{"compound": "(001) face of bare monoclinic HfO2", "system": "ordered monolayer of the carboxylic acid C12H25NO2 (R-COOH → RCOO* + H*, R = 11-aminoundecyl, H* on a surface anion)", "method": "BEEF-vdW on rev-vdW-DF2 geometries", "remark": "this kind of calculation missed its lab check; at one density or more, includes a rearrangement of the surface", "packing density with the lower energy per molecule (2.53 vs. 3.79) [molecules/nm²]": 2.53}
{"compound": "Ge(001)-(2×1):H", "system": "reaction SiH3(g) + H* → SiH4(g) (abstraction by a radical) at a surface Ge atom, periodic surface cell, 2.56 nm²", "method": "RPBE//r2SCAN+rVV10", "remark": "not checked against measurements", "energy change on going from the separated reactants to the separated products [eV]": -0.93, "reaction energy ΔE, separated reactants → adsorbed products (before desorption) [eV]": -0.75, "desorption energy of the gas-phase product [eV]": -0.17}
{"compound": "C adatom dangling bond above a second-layer C, backed by three Si, near the SiO2/4H-SiC interface on the polar faces", "system": "0.5 Å into the amorphous SiO2 from interface 1, the Si face, (0001), of 4H-SiC against SiO2, total charge 0, reaction: among the atoms of C• + H2O, a step that breaks Si-C and O-H and forms C-H", "method": "r2SCAN + transition-state theory with a kT/h prefactor", "remark": "one path at one site in one model; a more direct path may be much lower; not checked against measurements", "log10 of the backward rate constant in s⁻¹, including ZPE correction, at 125 °C": -29.3, "log10 of the backward rate constant in s⁻¹, including ZPE correction, at 400 °C": -11.8}
{"compound": "amorphous In-Ga oxide (In:Ga = 1:1)", "system": "Ga atom (bonded to 5 O; 3.99 Å from the defect) at an O vacancy holding one H (charge +1; as H on metal; the missing O was bonded to 3 In and 1 Ga; nearest metals In at 2.5 Å, In at 2.5 Å, In at 2.7 Å, Ga at 2.7 Å and In at 3.0 Å)", "method": "HSE06 on r2SCAN geometries", "remark": "such values missed their lab check; a learned potential made the glass; includes a lasting rearrangement of the glass", "⁷¹Ga C_Q [MHz]": 18.6}
{"compound": "gas-phase adduct of SiBr3OH with H2O preceding protonolysis to SiBr2(OH)2 and HBr", "system": "spin multiplicity 1", "method": "ωB97X-D3(BJ)", "r(H–Br) for the bond made in the reaction [Å]": 3.21, "H-Br Mayer bond order (bond formed by the reaction)": 0.00}
{"compound": "amorphous 1:4:1 indium-gallium-zinc oxide", "system": "O atom (neighbours Ga at 1.91 Å (which has 4 O), Ga at 1.92 Å (5 O), Ga at 2.02 Å (5 O), Zn at 2.04 Å (3 O); 2.34 Å from the defect) at an O vacancy holding two H (charge 0; as two H on metals; the missing O was bonded to 1 In, 1 Ga and 2 Zn; nearest metals Zn at 1.9 Å, Zn at 2.0 Å, In at 2.2 Å, Ga at 2.3 Å and Ga at 3.6 Å)", "method": "r²SCAN", "remark": "not checked against measurements; a learned potential made the glass; includes a lasting rearrangement of the glass; with the core hole its sign may differ", "initial-state chemical shift of the O 1s binding energy from its mean in the defect-free film [eV]": 0.95, "ΔEB(O 1s, initial state) with respect to the same site in the defect-free cell [eV]": 0.55}
{"compound": "reaction Ru(dmpd)2* → Ru(CH3C(CH)CHC(CH2)CH3)(dmpd)* + H* on Ru(10-15) precovered with 5.9 O per nm²", "system": "1.69 nm² cell, dmpd: 2,4-dimethylpentadienyl", "method": "r2SCAN+rVV10//rev-vdW-DF2", "remark": "the same calculation in rev-vdW-DF2 missed its lab check on clean surfaces' barriers; the layer rearranges into a higher form than its reference, and a lower one may exist; the search may have missed a lower arrangement of the layer; it binds differently on the clean surface", "TS energy shift, covered minus clean surface, gas-referenced [eV]": 2.39}
{"compound": "amorphous In-Ga mixed oxide with a molar In-to-Ga ratio of 2:1", "system": "O atom (bonded to 4 In; 3.87 Å from the defect) at interstitial H (charge -1; as a hydroxyl; nearest metals In at 2.8 Å, In at 2.8 Å, In at 3.0 Å, In at 3.0 Å and In at 3.2 Å)", "method": "LAK on r2SCAN geometries", "remark": "such values missed their lab check; a learned potential made the glass; metals trap two of the electrons, and in HSE06 such forms are almost never as stable as charge +1; includes a lasting rearrangement of the glass", "¹⁷O C_Q [MHz]": 1.50}
{"compound": "bare β-Ga2O3 (010) surface", "system": "C atom (in C4H12NSi; bonded to 3 H and N; 2.3 Å above the adsorbate-free surface's top heavy atom) of reacted SiMe2(NMe2)2 (split into C4H12NSi (on Ga and O) and C2H6N (on Ga)), 0.73 nm⁻² coverage", "method": "r2SCAN ΔSCF on r2SCAN+rVV10 geometries", "remark": "its lab check passed, but had no case like this; the surface is metastable, as it has a lower form; other products may be lower", "C 1s core-level binding energy (CLBE, from the surface's pre-adsorption vacuum level, aligned to one measured peak) [eV]": 291.32}
{"compound": "bare β-Si3N4 (10-10) surface", "system": "surface N atom (bonded to 3 Si, and to Hf of the adsorbate; level with the adsorbate-free surface's top heavy atom; one of 2 alike) beside intact adsorbed HfCl4, 0.76 nm⁻² coverage", "method": "r2SCAN on r2SCAN+rVV10 geometries", "remark": "partly dissociated, with a bond stretched by over 18%; at best metastable, as a reacted form is lower", "Bader effective charge of nitrogen in the ground state [e]": -2.25, "final-state Bader charge of N, including the core-hole charge [e]": -1.72}
{"compound": "amorphous 2:3:1 indium-gallium-zinc oxide", "system": "Zn atom (neighbours O at 1.91, 1.95, 2.10, 2.11 and 2.45 Å; nearest metal Ga at 2.93 Å; 3.05 Å from the defect) at interstitial H (charge +1; as a hydroxyl; nearest metals Ga at 2.5 Å, In at 2.7 Å, In at 2.9 Å, Zn at 3.1 Å and Ga at 3.1 Å)", "method": "r²SCAN", "remark": "such values missed their lab check; a learned potential made the glass", "C_Q(⁶⁷Zn) [MHz]": -24.8, "quadrupole asymmetry parameter η": 0.67}
{"compound": "all-amorphous Al2O3-on-InGaZn4O7 stack", "system": "O atom (bonded to 1 H at 0.96 Å, 2 Zn at 1.96 to 2.07 Å and 1 In at 2.21 Å; bonded to the added H; 2.9 Å into the amorphous InGaZn4O7 from the interface) at Mg on Zn's site with added H (charge +1; 2.2 Å into the amorphous InGaZn4O7 from the interface) in a stack", "method": "PBEsol ΔSCF on HSE06 geometries", "remark": "atoms' shifts narrowly missed their lab check; one small model of the interface", "O 1s core-level shift relative to the same atom in the defect-free structure [eV]": 2.03, "O 1s core-level shift in the initial-state approximation, with respect to the same atom in the absence of the defect [eV]": 1.16, "O 1s chemical shift due to final-state effects, relative to the same atom in the defect-free system [eV]": 0.87}
{"compound": "gas-phase oxygen transfer Ir(hfac)(CO)2 + N2O → IrO(hfac)(CO)2 + N2", "system": "hfac: hexafluoroacetylacetonate", "method": "transition-state theory with Eckart tunneling on r2SCAN-D4//ωB97X-D3(BJ)", "remark": "the same calculation in ωB97M-V missed its lab check on rates; a far lower saddle may exist", "log₁₀ of the rate coefficient in cm³ molecule⁻¹ s⁻¹ at 100 °C in the high-pressure limit": -36.7, "log₁₀ of the rate coefficient in cm³ molecule⁻¹ s⁻¹ at 200 °C in the high-pressure limit": -31.7, "log₁₀ of the rate coefficient in cm³ molecule⁻¹ s⁻¹ at 300 °C in the high-pressure limit": -28.5, "log₁₀ of the rate coefficient in cm³ molecule⁻¹ s⁻¹ at 400 °C in the high-pressure limit": -26.2}
{"compound": "InGaZnO4", "space_group": "P2/m, monoclinic", "system": "Au_Ga center, Ga and Zn ordered in rows, charge -1, spin 1/2, about Cs symmetry, nucleus: Au with 5 O at 2.07 to 2.35 Å, part of the defect and with the most spin", "method": "r2SCAN on HSE06 geometries", "remark": "transition-metal guests' couplings missed their lab check; the orbital term is left out, and may be large", "¹⁹⁷Au isotropic hyperfine coupling constant [MHz]": 17.8, "axial hyperfine constant b of the ¹⁹⁷Au nucleus (where A∥ = a + 2b) [MHz]": 21.7}
{"compound": "wurtzite AlN", "system": "H_i–Li_Al, charge q = +1, electron spin 1, symmetry ≈ Cs", "method": "HSE06", "remark": "the ground state is unsure", "total spin population on the Al atoms [electrons]": 0.00, "total spin population on the H atoms [electrons]": 0.01, "total spin population on the Li atoms [electrons]": 0.09, "total spin population on the N atoms [electrons]": 1.90}
{"compound": "monoclinic ZrO2", "system": "V_O–Sc_Zr, charge -1, on the O site with 4 Zr at 2.15 to 2.27 Å, atom: O with 2 Zr at 2.03 to 2.12 Å and 1 Sc at 2.05 Å, 2.0 Å from the defect", "method": "PBEsol ΔSCF on r2SCAN geometries", "remark": "such values missed their lab check", "O 1s XPS chemical shift vs. the equivalent site in the defect-free crystal [eV]": -0.44, "O 1s XPS chemical shift vs. the mean of all oxygen sites in the defect-free crystal [eV]": -0.66}
{"compound": "bare ZrN(100)", "system": "ordered monolayer of the thiol C12H26S (R-SH → RS* + ½ H2, R = dodecyl), 3.18 molecules per nm², 1 per cell", "method": "optB88-vdW on rev-vdW-DF2 geometries", "remark": "this kind of calculation missed its lab check; such changes were mostly too negative; noisy by about 0.05 eV", "Φ_coated − Φ_uncoated [eV]": 0.87}
{"compound": "θ-Al2O3", "space_group": "C2/m, monoclinic", "system": "vacancy-mediated N diffusion on the O sublattice, path: the lowest for long-range travel along one line, charge -1", "method": "HSE06", "remark": "not checked against measurements", "diffusion barrier [eV]": 4.65}
{"compound": "SiH2CH3 on Cl-precovered (7.2 Cl/nm²) Ru/Si-terminated CsCl-type RuSi(110)", "system": "cell cross-section 0.97 nm^2", "method": "r2SCAN+rVV10//rev-vdW-DF2", "remark": "the same calculation in rev-vdW-DF2 missed its lab check on clean surfaces; the surface itself rearranges", "formation energy relative to CH4(g), SiH4(g) and H2(g) [eV]": -0.68, "change in adsorbate binding energy from the clean surface (positive = weakened, negative = strengthened) [eV]": 0.58}
{"compound": "amorphous In-Ga mixed oxide with a molar In-to-Ga ratio of 1:5", "system": "O atom (bonded to 1 In and 2 Ga; 2.84 Å from the defect) at interstitial H (charge -1; as H on metal; nearest metals Ga at 1.6 Å, In at 2.0 Å, In at 3.3 Å, Ga at 3.4 Å and Ga at 3.5 Å)", "method": "r²SCAN", "remark": "such values missed their lab check; a learned potential made the glass; usually not the lowest form at this charge", "¹⁷O C_Q [MHz]": 5.20, "quadrupole asymmetry parameter η": 0.48}
{"compound": "alpha-cristobalite SiO2 (101) surface carrying 4.9 × 10¹⁴ single silanols/cm²", "system": "band of the antisymmetric Hf-O stretch of OH bonded to Hf (one mode per cell) at the reacting site before the step Hf-O-H* + Ti(OMe)4 → Hf-O-Ti(OMe)3* + MeOH (earlier: HfCl4 binds at O-H and loses Cl as HCl, then H2O replaces the grafted group's Cl with OH, releasing HCl (three times)), supercell cross-section 1.6 nm²", "method": "PBEsol", "remark": "not checked against measurements; less sure, as it couples to atoms that were held; rough, from few k-points", "per-cell infrared absorption intensity summed over x and y in the surface plane [km/mol]": 250}
{"compound": "As2Se3 in the amorphous state", "system": "reaction As-As + HF → As-F + H-As of one molecule with one As-As bond, at one 2.55 Å bond picked for a low transition state, with the attacked As bonded to 2 Se and 1 As, and the leaving As to 2 Se and 1 As at angles of 101° and 103° to the bond, with the molecule beside it, before it reacts", "method": "r2SCAN+rVV10", "remark": "a learned potential made the glass", "net Bader charge of the arsenic atom under attack [e]": 0.37, "partial charge (Bader) on the leaving As [e]": 0.38, "Bader charge on the F atom of the molecule [e]": -0.80, "q_Bader(transferred H) [e]": 0.71}
{"compound": "the aqueous cleavage of the Hf-O bond of Hf(OH)3-OSi(OH)3 (a cluster model of a silicate of Hf) by acid hydrolysis with H3O⁺", "system": "3 further explicit waters, etchant at 1 mol/L, hydrolysis", "method": "PBE0-D3(BJ)/SMD//B3LYP-D4", "remark": "this method missed its lab check; includes the metal's uptake of water; the metal may hold too few waters; forms with a further bridge, which can be much lower, were left out", "transition-state Gibbs energy with respect to the separated reactants (Hf–O scission, 25 °C) [kJ mol⁻¹]": 8.2}
{"compound": "amorphous In-Zn mixed oxide with a molar In-to-Zn ratio of 1:2", "system": "O atom (bonded to 1 In and 3 Zn; 3.87 Å from the defect) at interstitial H (charge -1; as a hydroxyl; nearest metals Zn at 2.4 Å, Zn at 2.4 Å, In at 2.6 Å, In at 2.7 Å and Zn at 2.7 Å)", "method": "r²SCAN", "remark": "not checked against measurements; a learned potential made the glass; it may ionize in a larger cell; metals trap two of the electrons, and in HSE06 such forms are almost never as stable as charge +1; includes a lasting rearrangement of the glass; without the cell's charged background, about 0.2 eV higher per unit of positive charge; with the core hole its sign may differ", "initial-state chemical shift of the O 1s binding energy from its mean in the defect-free film [eV]": 0.35, "ΔEB(O 1s, initial state) with respect to the same site in the defect-free cell [eV]": -0.12}